At the HSE06 level, a neutral native oxygen interstitial in BaOsBiO$_6$ (space group P312) (supercell of 27 atoms) shows a D(E) averaged from about 0.4 eV below to about 0.4 eV above E$_F$ of 0.114 states/eV per atom, a spin polarization near E$_F$ of 89.18 %, a total spin moment per cell of 1 μB and a maximum local spin moment of 0.221 μB. At the PBEsol level, a neutral selenium vacancy defect (next to 3 Cd and 1 Mg) in MgCd$_6$ZnSe$_8$ (space group I-4m2) (relative to the pure elements, supercell of 32 atoms) shows an E$_{form}$ of 2.80 eV.